HSE06 hybrid DFT predicts that AcLaSeTe3Tl2 [C2/m] ((001) biaxial strain, ε = +1%) has a calculated smallest direct gap of 2.084 eV, a hole mass (harmonic mean over directions) of 0.291 m_e, an energy relative to the unstrained cell of 1.152 meV/atom and a mean in-plane stress, positive in tension of 0.480 GPa.
HSE06 hybrid DFT predicts that CuMgP [P4/nmm] has a formation energy of -0.52 eV/atom.
r2SCAN meta-GGA predicts that B3CsS5 [P1] (uniaxial [100] strain of +3%, laterally clamped) has a mean electron effective mass of 1.19 m_e.
PET-OMat-S (machine-learned potential) gives Cu3Ge [Pm-3m] (at 9 gigapascals) a volume of 12.0 Å³/atom.
MS-PBEl predicts that CdMgSe6Zn4 [P3m1] (-0.75% strain applied along the [1-100] axis) has a mean electron effective mass of 0.12 m_e.
MS-PBEl gives Cs2H2Te [C2/c] ((010) biaxial strain, ε = +1%) a volume of 38.7 Å³/atom.
r2SCAN+D3(BJ) gives VPt2S4Te2 [C2/m] (remark: doubtful) a spin polarisation near the Fermi level of 57.81 %.
r2SCAN meta-GGA gives As2Ba3Bi [P-62m] an elastic constant C13 of 19.19 GPa, an elastic constant C33 of 53.21 GPa, an elastic constant C44 of 16.33 GPa, a Poisson's ratio (Hill average) of 0.298, a longitudinal speed of sound in a polycrystal of 3.128 km/s and a transverse speed of sound in a polycrystal of 1.679 km/s.
r2SCAN meta-GGA predicts that Ga5IrU [P4/mmm] (+1% strain applied along the [100] axis) (remark: without LO-TO splitting) has a highest zone-center phonon frequency of 246 cm-1.
optB88-vdW gives stannite CdCu2GeTe4 (+2% strain applied along the [001] axis) a calculated band gap of 0.00 eV.
SCAN+rVV10 gives MoSn2Se3Te3 [P3m1] a density of states within about 0.2 eV of the Fermi level of 0.291 states/eV per atom.
DFT (PBEsol) gives Ca2LaInSi [I4mm] (-0.5% biaxial strain in the (001) plane) a volume of 28.2 Å³/atom.
r2SCAN meta-GGA gives NbWPtCu [Pmm2] (at 16 GPa) a lattice constant a of 2.681 Å, a lattice constant b of 4.397 Å, a lattice constant c of 4.821 Å, a density of 15.65 g/cm³, a mean distance to the nearest neighbour of 2.676 Å and a shortest distance from Cu to its first shell of neighbours of 2.672 Å.
HSE06+D3(BJ) predicts that SeO2 [P42/mbc] has a calculated band gap of 5.02 eV.
HSE06 hybrid DFT gives Cu2K2S4Zr [C2/m] a volume of 21.0 Å³/atom.
DFT (PBEsol) predicts that Ta2Cd [I4/mmm] has a volume of 18.4 Å³/atom.
DFT (PBEsol) predicts that Au6GeIn [Pmmm] has a density of states within about 0.4 eV of the Fermi level of 0.338 states/eV per atom and an energy relative to the I4/mmm order of 7.563 meV/atom.
CHGNet 0.3.0 (machine-learned potential) gives CdSSn [P3m1] ((0001) biaxial strain, ε = +2.4%) a volume of 24.9 Å³/atom.
DFT (PBEsol) gives CdGeO4Rb2 [I-4] a static dielectric constant of 12.9.
HSE12s predicts that AuCu4 [I4/mmm] has a density of states within about 0.2 eV of the Fermi level of 0.219 states/eV per atom.
r2SCAN meta-GGA predicts that FeGa5La [P4/mmm] (remark: not the ground state; doubtful) has a formation energy of -0.29 eV/atom.
HSE06+D3 predicts that P [R-3m] (at 4 gigapascals) has a lattice constant a of 7.458 Å, a lattice constant c of 10.08 Å, a density of 2.543 g/cm³, a mean distance to the nearest neighbour of 2.174 Å, a shortest distance from P to its first shell of neighbours of 2.174 Å and a longest distance from P to its first shell of neighbours of 2.176 Å. In the lab, P (P4 molecular solid) at ambient pressure shows a density of 1.82 g/cm³ (298 K).
DFT (PBEsol) gives wurtzite BrLi (at 3 gigapascals) a lattice constant a of 3.993 Å, a lattice constant c of 6.342 Å, a density of 3.294 g/cm³, a mean distance to the nearest neighbour of 2.421 Å, a shortest distance from Br to its first shell of neighbours of 2.421 Å and a longest distance from Br to its first shell of neighbours of 2.430 Å. Experimentally, BrLi (Fm-3m) at ambient pressure has a density of 3.46 g/cm³ (theoretical density).
TASK predicts that CdN2W [P63/mmc] (constrained to the ZnWN2 lattice) has a hole mass (harmonic mean over directions) of 0.692 m_e.